First-principles data

TaWSe4 (P-6m2), I substituting for Se (next to 3 Ta), 1 in 16; rev-vdW-DF2; substitution energy: 0.03 eV
TiTaSi4 (F222), (110) surface, 8.3 Å film; PBE; work function: 4.21 eV
YGaSc2Al2N6 (C2); MACE-MPA-0 (machine-learned potential); volume: 10.8 Å³/atom
MoCo2B4, (001)-oriented film, thickness ~12 Å, Fe replacing the outermost Co atoms; LDA; magnetic moment: 0.16 μB/atom